crystal	symmetry	system	method	remark	result
amorphous Ga-Zn-O with Ga:Zn = 5:1	-	O atom (bonded to 3 Ga; 3.85 Å from the defect) at interstitial H (charge -1; as a hydroxyl; nearest metals Ga at 2.3 Å, Ga at 2.6 Å, Ga at 2.7 Å, Zn at 3.0 Å and Ga at 3.2 Å)	HSE06 on r2SCAN geometries	such values missed their lab check; a learned potential made the glass; metals trap two of the electrons; includes a lasting rearrangement of the glass	¹⁷O quadrupolar coupling constant C_Q 5.42 MHz
gas-phase silylation Ni(acac)2 + SiH2Cl2 = Ni(SiHCl2)(acac) + Hacac	-	Hacac: acetylacetone (enol), acac: acetylacetonate	ωB97M-V//ωB97X-D3(BJ)	-	Eckart tunneling coefficient at the highest-lying TS of the triplet channel at 100 °C 1; Eckart tunneling coefficient at the highest-lying TS of the triplet channel at 200 °C 1; Eckart tunneling coefficient at the highest-lying TS of the triplet channel at 300 °C 1; Eckart tunneling coefficient at the highest-lying TS of the triplet channel at 400 °C 1
β-Si3N4(0001) with 6.0 NH2 and 6.0 NH per nm²	-	band of the rock of NH2 bonded to two Si (one mode per cell) at the reacting site before the step N-MoF5* + NH3 → N-MoF4(NH2)* + HF (earlier: MoF6 binds at N-H and loses F as HF; one surface proton had also moved), 1.5 nm² cell	PBEsol	not checked against measurements	surface-normal component of the infrared intensity per cell 4.6 km/mol
amorphous In-Zn-O with In:Zn = 2:1	-	O atom (bonded to 3 In; 2.96 Å from the defect) at an O vacancy holding one H (charge +1; as H on metal; the missing O was bonded to 3 In; nearest metals In at 1.7 Å, In at 2.0 Å, In at 3.3 Å, Zn at 3.5 Å and In at 3.6 Å)	r2SCAN	such values missed their lab check; a learned potential made the glass; includes a lasting rearrangement of the glass	¹⁷O quadrupolar coupling constant C_Q 4.45 MHz; EFG asymmetry parameter η 0.24
α-cristobalite SiO2(101) with 4.9 Q³ silanols/nm²	-	C atom (in C6H15O6Si; bonded to 3 H and C; one of 3 alike) of the adsorbed product of the step O-Si(OEt)3* + O3 → O-Si(OEt)2(OCHMe-OOOH)* (earlier: Si(OEt)4 binds at O-H and loses OEt as EtOH), coverage 0.61 per nm²	r2SCAN on r2SCAN+rVV10 geometries	the product may have lower forms	C Bader charge (ground state) 0.05 e; C Bader charge (core-hole state, incl. hole charge) -1.11 e; Bader electrons gained by the adsorbate upon core-hole creation (overestimates the charge transfer) 0.05; peak-to-peak variation of the initial-state carbon 1s shift among like atoms 0.26 eV
unmodified silver (111)	-	ordered monolayer of the alcohol C4H10O (R-OH → RO* + ½ H2, R = butyl), 3.97 molecules per nm², 2 per cell	rev-vdW-DF2	-	gauche defect count of the molecular tails 0 per cell; mean number of adsorbate–substrate bonds 3 per molecule; average O–Ag bond length (molecule–surface) 2.31 Å
Cu(hfac)(vtms) adsorbed on Al-terminated θ-CuAl2(001) precovered with 13.7 H per nm²	-	1.83 nm² cell, hfac: hexafluoroacetylacetonate, vtms: vinyltrimethylsilane, SiC5H12	rev-vdW-DF2	this method missed its lab check on clean surfaces; the surface itself rearranges; the layer rearranges into a higher form than its reference, and a lower one may exist; it may split as it lands; may include a further rebuilding of the surface	chemisorption or physisorption energy (negative if bound) -2.68 eV
CdTe (F-43m) with Cl on 6.25% of the Te sites (9.0×10²⁰ cm⁻³)	-	periodic array of neutral dopants, at the undoped r2SCAN+rVV10 lattice, no spin-orbit coupling	HSE06 on r2SCAN geometries	this method missed its lab check	computed band gap change of the undoped host at the same electron concentration in a jellium background -0.076 eV
gas-phase silylation reaction IrCl3 + SiH2Cl2 → Ir(SiHCl2)Cl2 + HCl	-	-	ωB97X-D3(BJ)	-	triplet-path TS entropy, step 2 of 2, at 298 K and 1 bar with respect to infinitely separated reactants -162.0 J/(mol K); change in zero-point energy from the separated reactants to the transition state of step 2 in the 2-step triplet path -5.2 kJ/mol
Mo_Si at the (114)[1-10] symmetric tilt grain boundary in C11b WSi2	-	one solute atom per 0.82 nm²	RPBE	not checked against measurements; the fracture surfaces are metastable	ΔW_sep per solute atom (Rice-Wang), solute at the most stable site of either fracture surface, negative for embrittlement 0.25 eV
wurtzite ZnO	P63mc	Mg on Zn's site next to interstitial Li, charge +1, Cs symmetry, local vibrational mode: the 5th highest of 5, in a phonon gap	r2SCAN	its lab check passed, but had no case like this	ω_harm 298 cm-1; harmonic wavenumber ν̃ of the ⁶Li-labeled defect (⁶Li replacing ⁷Li) 299 cm-1; vibrational frequency in the harmonic approximation with magnesium-26 rather than magnesium-24 in the defect center 294 cm-1; harmonic wavenumber after ¹⁶O → ¹⁸O isotopic substitution of one oxygen atom 1.92 Å from the defect's lithium 295 cm-1
HI adsorbed on a (0001) ruthenium surface already carrying 2.5 acetylacetonate groups per square nanometer	-	1.59 nm² cell, acac: acetylacetonate	optB88-vdW//rev-vdW-DF2	the same calculation in rev-vdW-DF2 missed its lab check on clean surfaces; an adsorbed state may be short-lived; only a state on top of the layer, and a chemisorbed one may have been missed	chemisorption or physisorption energy (negative if bound) -0.61 eV
cobalt monosilicide (CoSi)	P213, cubic	one N atom captured by the Co monovacancy, N next to 3 Si and 1 Co, including the vacancy's formation, N taken from NH3 with release of H2, removed Co referred to the pure element	r2SCAN	not checked against measurements	energy of solution ΔE_sol (ZPE not included) 4.42 eV; E_sol (with ZPE) 4.01 eV
post-reaction complex of the ligand exchange Mo(CH2CHCH2)4 + BH3 → MoH(CH2CHCH2)3 + BH2CH2CHCH2 in the gas phase	-	singlet	ωB97X-D3(BJ)	-	d(B–C) for the bond formed by the reaction 1.61 Å; Mayer bond order of the B–C bond formed in the reaction 1.05
the reaction Al(N(CH3)2)2(CH3O)* → Al(N(CH3)2)2* + CH3O* on Al-terminated D023-ZrAl3(110)	-	-	RPBE//rev-vdW-DF2	this method puts whole depositions too far uphill	ΔEr (each adsorbed species calculated separately) -0.09 eV
bixbyite yttrium(III) oxide	-	O–Ge defect pair (O_i–Ge_Y), charge +2, spin 1/2, on the Y site with 6 O at a mean 2.28 Å, about C1 symmetry, nucleus: Y with 6 O at 2.20 to 2.46 Å, 2.35 Å from the atom with the most spin	r2SCAN on HSE06 geometries	-	atomic spin population (Voronoi partitioning) -0.005 electrons